r2SCAN run on Co2Pt in I41/amd finished: magnetic moment = 1.42 μB per atom
r2SCAN run on MnCo3Fe6Ni6 in I4mm finished: magnetic moment = 1.87 μB per atom
HSE06 run on YMnFeGe2, slab cut parallel to the (100) plane, approximately 8 Å thick, with Cu on the outermost Mn sites finished: magnetic moment = 0.90 μB per atom
PBEsol run on TiPd4Ni3Ge4 in P-42m, (001) surface, 12.8 Å thin film finished: magnetic moment = 0.02 μB per atom